DFT results

We ran DFT-LDA on Ga4AlP5 (space group R3m) (-1.5% biaxial strain in the (0001) plane) and found that its volume is 19.3 Å³/atom.

We ran r²SCAN on SrLaNiO₄ (space group Cmcm) and found that its largest spin moment on one atom is 1.050 μB.

When RbLiTaNbO6 (space group R3m) is calculated with SevenNet-l3i5+D3(BJ) (machine-learned potential), the volume is 13.2 Å³/atom.

We ran GGA-PBEsol on KMgScN₂ (space group P4̄m2) (at 3 GPa) and found that its hole mass (harmonic mean over directions) is 1.679 m_e.

We ran r²SCAN+D3(BJ) on ordered In₀.₅Ga₀.₅Se (space group R3m) and found that its volume is 26.9 Å³/atom.

We ran GGA-PBEsol on Cd5SeTe4 (space group I-4) and found that its formation energy is -0.41 eV/atom.

We ran GGA-PBEsol on GeBiInS₄ (space group I4̄m2) (at 2 GPa) and found that its theoretical band gap is 0.00 eV.

When NbMo3N4 (space group P-6m2) is calculated with GGA-PBEsol, the density of states at the Fermi level is 0.326 states/eV per atom, the shear modulus (Hill average) is 235.1 GPa, the Young's modulus (Hill average) is 581.7 GPa, the elastic constant C11 is 629.5 GPa, the elastic constant C12 is 204.2 GPa and the elastic constant C13 is 222.7 GPa.

We ran HSE on a free-standing 2D crystal of CdBr₂ and found that its electron affinity is 3.85 eV.

When YAl3O6 (space group C2/m) is calculated with vdW-DF (remark: doubtful), the hole mass (harmonic mean over directions) is 1.944 m_e.

We ran r²SCAN on orthorhombic YCoO₃ and found that its largest spin moment on one atom is 0.010 μB.

We ran GGA-PBE on ordered Cd₀.₅Zn₀.₅Te (space group P3m1) and found that its elastic constant C33 is 75.07 GPa, its elastic constant C44 is 13.75 GPa, its Poisson's ratio (Hill average) is 0.324, its longitudinal speed of sound in a polycrystal is 3.288 km/s, its transverse speed of sound in a polycrystal is 1.678 km/s and its elastic Debye temperature is 174.0 K.

We ran MACE-MPA-0 (machine-learned potential) on Ni4NbZrSi4 (space group Cmmm) and found that its bulk modulus is 177 GPa.

When Mg2SnSiO6 (space group R3) (-1.5% biaxial strain in the (0001) plane) is calculated with PBE0, the theoretical band gap is 6.08 eV.

When Pd₃Pt₃Si₂ (space group Pmmm) is calculated with SevenNet-l3i5 (machine-learned potential) (remark: without LO-TO splitting), the highest zone-center phonon is 235 cm-1.

When rock-salt GdN (-3% biaxial strain in the (001) plane) is calculated with PET-OMat-S (machine-learned potential), the energy relative to the unstrained cell is 30.93 meV/atom and the mean in-plane stress, positive in tension is -11.54 GPa.

We ran rev-vdW-DF2 on CrS₂ (space group I4̄2d) (remark: doubtful: the cells may be in different spin or electronic states, so their differences needn't come from the stated change) and found that its volume is 21.3 Å³/atom.

When Al₄NSb₃ (space group Cmmm) is calculated with GGA-PBEsol (remark: doubtful: it relaxed to a cell whose proportions differ from the given one's by over 8%), the density of states within about 0.2 eV of the Fermi level is 0.423 states/eV per atom.

We ran WC on β1-NiZn and found that its density of states within about 0.2 eV of the Fermi level is 0.299 states/eV per atom.

We ran r²SCAN on PbHfO₂S (space group P4/mmm) (at 6 GPa) (remark: doubtful) and found that its hole mass (harmonic mean over directions) is 0.280 m_e.

We ran r²SCAN on RuNi₃Ge₂Si₂ (space group Pm) and found that its volume is 13.0 Å³/atom.

When W₂Mo (space group Cmme) (+3.6% biaxial strain in the (001) plane) is calculated with r²SCAN, the longest distance from W to its first shell of neighbours is 2.847 Å and the strain normal to the (001) plane is -2.839 %.

When LaYAl₂O₆ (space group P4/mmm) is calculated with RPBE, the volume is 10.9 Å³/atom.

We ran rev-vdW-DF2 on a free-standing 2D crystal of SnS₂ (on the lattice of PtS2) and found that its ionization potential is 6.52 eV.